[r2SCAN+rVV10] BuOH adsorbed on TiN(111), with a full layer of NH in the places of the next N, undissociated, 1.08 molecules/nm² (remark: an idealized termination): E_def(surface) = 0.07 eV, distortion energy of the adsorbate, E_dist,ads = 0.02 eV, interaction term of the adsorption energy, with adsorbate and surface in their deformed geometries = -0.74 eV, nonlocal dispersion component of E_ads = -0.36 eV
[r2SCAN+rVV10] MeSO3H adsorbed on amorphous SiO2 with 4.1 Si-CH3 per nm², undissociated, 0.69 molecules/nm² (remark: one small patch, and a learned potential made the glass): E_def(surface) = 0.10 eV, distortion energy of the adsorbate, E_dist,ads = 0.09 eV, interaction term of the adsorption energy, with adsorbate and surface in their deformed geometries = -0.96 eV, nonlocal dispersion component of E_ads = -0.40 eV
[r2SCAN+rVV10] OH adsorbed on the chlorine-terminated Si₀.₅Ge₀.₅(100) surface with a (2×1) dimer reconstruction and a single Cl on each dimer atom, undissociated, 0.82 molecules/nm² (remark: one random arrangement of the alloy; a bond of the surface opens): E_def(surface) = 2.21 eV, distortion energy of the adsorbate, E_dist,ads = 0.01 eV, interaction term of the adsorption energy, with adsorbate and surface in their deformed geometries = -5.30 eV, nonlocal dispersion component of E_ads = -0.13 eV, ΔZPE_ads = 0.13 eV, maximum harmonic frequency of the adsorbate = 3628 cm-1
[r2SCAN+rVV10] Si(100)-(2×1) with one OH and one H on each dimer (OH all on the same side of the row) and adsorbed H₂Se, undissociated, 0.85 molecules/nm²: E_def(surface) = 0.06 eV, distortion energy of the adsorbate, E_dist,ads = 0.00 eV, interaction term of the adsorption energy, with adsorbate and surface in their deformed geometries = -0.45 eV, nonlocal dispersion component of E_ads = -0.12 eV, ΔZPE_ads = 0.05 eV, maximum harmonic frequency of the adsorbate = 2418 cm-1
[r2SCAN+rVV10] atomic S adsorbed on bare Mo(110), coverage 0.89 per nm²: E_def(surface) = 0.18 eV, interaction term of the adsorption energy, with adsorbate and surface in their deformed geometries = -6.67 eV, nonlocal dispersion component of E_ads = -0.19 eV, ΔZPE_ads = 0.04 eV, maximum harmonic frequency of the adsorbate = 362 cm-1
[r2SCAN+rVV10] SiF₄ on p(2×2)-O/Ir(111), 0.25 ML O in fcc hollows, undissociated, 0.98 molecules/nm²: E_def(surface) = 0.00 eV, distortion energy of the adsorbate, E_dist,ads = 0.01 eV, interaction term of the adsorption energy, with adsorbate and surface in their deformed geometries = -0.39 eV, nonlocal dispersion component of E_ads = -0.24 eV, ΔZPE_ads = 0.01 eV, maximum harmonic frequency of the adsorbate = 1029 cm-1
[r2SCAN+rVV10] substrate-free MoS₂ monolayer with sulfur vacancies on 1/16 of its top-face S sites and adsorbed O₃, undissociated, 0.72 molecules/nm² (remark: at best metastable, as a reacted form is lower in r2SCAN+rVV10): E_def(surface) = 0.89 eV, distortion energy of the adsorbate, E_dist,ads = 1.04 eV, interaction term of the adsorption energy, with adsorbate and surface in their deformed geometries = -4.31 eV, nonlocal dispersion component of E_ads = -0.32 eV, ΔZPE_ads = 0.06 eV, maximum harmonic frequency of the adsorbate = 937 cm-1
[r2SCAN+rVV10] NH₃ on anatase TiO₂(101) fluorinated to 5.2 nm⁻² terminal F plus 5.2 nm⁻² bridging F, undissociated, 0.86 molecules/nm²: E_def(surface) = 0.95 eV, distortion energy of the adsorbate, E_dist,ads = 0.00 eV, interaction term of the adsorption energy, with adsorbate and surface in their deformed geometries = -1.72 eV, nonlocal dispersion component of E_ads = -0.16 eV, ΔZPE_ads = 0.15 eV, maximum harmonic frequency of the adsorbate = 3567 cm-1
[r2SCAN+rVV10] BCl₃ on clean monoclinic HfO₂(1̄11), undissociated, 0.76 molecules/nm²: E_def(surface) = 1.24 eV, distortion energy of the adsorbate, E_dist,ads = 2.38 eV, interaction term of the adsorption energy, with adsorbate and surface in their deformed geometries = -6.57 eV, nonlocal dispersion component of E_ads = -0.43 eV, ΔZPE_ads = 0.03 eV, maximum harmonic frequency of the adsorbate = 1189 cm-1
[r2SCAN+rVV10] SiCl4 adsorbed on graphite(0001), undissociated, 0.77 molecules/nm²: E_def(surface) = 0.00 eV, distortion energy of the adsorbate, E_dist,ads = 0.00 eV, interaction term of the adsorption energy, with adsorbate and surface in their deformed geometries = -0.43 eV, nonlocal dispersion component of E_ads = -0.32 eV, ΔZPE_ads = 0.01 eV, maximum harmonic frequency of the adsorbate = 614 cm-1
[r2SCAN+rVV10] adsorbed Cr(CO)₆ on hydroxylated alpha-Al₂O₃(0001), 15.3 bridging OH/nm², undissociated, 0.73 molecules/nm²: E_def(surface) = 0.01 eV, distortion energy of the adsorbate, E_dist,ads = 0.00 eV, interaction term of the adsorption energy, with adsorbate and surface in their deformed geometries = -0.46 eV, nonlocal dispersion component of E_ads = -0.30 eV
[r2SCAN+rVV10] GaEt3 adsorbed on bare Pt(111), undissociated, 0.94 molecules/nm² (remark: at best metastable, as a reacted form is lower in r2SCAN+rVV10): E_def(surface) = 0.02 eV, distortion energy of the adsorbate, E_dist,ads = 0.26 eV, interaction term of the adsorption energy, with adsorbate and surface in their deformed geometries = -1.79 eV, nonlocal dispersion component of E_ads = -0.86 eV
[r2SCAN+rVV10] CoCp(CO)2 adsorbed on bare NiSi(010), in the setting Pnma, whose b is the shortest axis, undissociated, 0.89 molecules/nm² (remark: partly dissociated, with a bond stretched by over 18%; the thin slab distorts; the surface is metastable, as it has a lower form; a bond of the surface opens): E_def(surface) = 0.47 eV, distortion energy of the adsorbate, E_dist,ads = 5.34 eV, interaction term of the adsorption energy, with adsorbate and surface in their deformed geometries = -8.38 eV, nonlocal dispersion component of E_ads = -0.83 eV
[r2SCAN+rVV10] AlMeCl2 adsorbed on bare Cu(111), coverage 1.14 per nm², intact: E_def(surface) = 0.06 eV, distortion energy of the adsorbate, E_dist,ads = 1.00 eV, interaction term of the adsorption energy, with adsorbate and surface in their deformed geometries = -2.58 eV, nonlocal dispersion component of E_ads = -0.48 eV
[r2SCAN+rVV10] acetylacetone (enol) adsorbed on bare β-Si3N4(0001), undissociated, 0.67 molecules/nm² (remark: the surface is metastable, as it has a lower form; at best metastable, as a reacted form is lower in r2SCAN+rVV10): E_def(surface) = 1.21 eV, distortion energy of the adsorbate, E_dist,ads = 3.58 eV, interaction term of the adsorption energy, with adsorbate and surface in their deformed geometries = -8.67 eV, nonlocal dispersion component of E_ads = -0.52 eV
[r2SCAN+rVV10] SiMe3(OH) adsorbed on bare cubic TaN(100), distorted, undissociated, 0.65 molecules/nm² (remark: the thin slab distorts; the surface is metastable, as it has a lower form; at best metastable, as a reacted form is lower in r2SCAN+rVV10): E_def(surface) = 0.10 eV, distortion energy of the adsorbate, E_dist,ads = 0.10 eV, interaction term of the adsorption energy, with adsorbate and surface in their deformed geometries = -1.66 eV, nonlocal dispersion component of E_ads = -0.46 eV